Calculated properties

(110)-oriented fcc ruthenium metal surface, 6.7 Å film by SevenNet-0 (machine-learned potential) → surface formation energy 3.35 J/m2
sinoite (disilicon dinitride oxide), (010) face, 8.3 Å film by PET-OMAD-S+D3(BJ) (machine-learned potential) → surface formation energy 2.40 J/m2
ordered W0.5Mo0.5O3 in Pmc2_1, 2D form, 2 layers by rev-vdW-DF2 → average nearest-neighbor distance 1.787 Å, thickness between the outermost atoms 13.56 Å, average layer-to-layer distance 7.212 Å
AlGaGeO5 in Pc by GGA-PBE → a-axis length 5.825 Å, b-axis lattice constant 8.140 Å, cell length c 10.12 Å